First-principles data

compound & symmetry & system & theory & result \\
\hline
L12 SnNi$_{3}$ & - & under biaxial strain of +1.5% in the (001) plane & revTPSS & density of states within about 0.2 eV of the Fermi level 0.662 states/eV per atom; mean Fermi velocity 1.550 10⁵ m/s; energy relative to the unstrained cell 4.302 meV/atom; mean in-plane stress, positive in tension 3.765 GPa \\
Zr$_{3}$LaN$_{4}$ & Pm$\bar{3}$m & - & DFT (LDA) & density of states within about 0.2 eV of the Fermi level 0.332 states/eV per atom \\
WP$_{2}$ & C2/m & under biaxial strain of +1.5% in the (100) plane & rMS-RPBEl & density of states within about 0.2 eV of the Fermi level 0.273 states/eV per atom; energy relative to the unstrained cell 7.800 meV/atom; mean in-plane stress, positive in tension 5.702 GPa \\
Pd$_{2}$InAu & P4/mmm & - & DFT (r2SCAN) & density of states within about 0.2 eV of the Fermi level 0.282 states/eV per atom \\